Calculations on perovskite CaTiO$_3$:Y,Al (4 Y_Ca + 4 Al_Ti per 8 f.u.) (single SQS, relaxed to zero stress) with r2SCAN+rVV10 (remark: not checked against measurements; the perovskite cell's tilts and polarity may come from its cation order) yield a formation energy relative to 0.5 perovskite CaTiO$_3$ + 0.5 perovskite YAlO$_3$ of 69.1 meV per formula unit.